aluminum triiodide, 2D sheet | PBE | minimum optical phonon frequency ω_min at the Γ point (imaginary modes negative) 46.64 cm^-1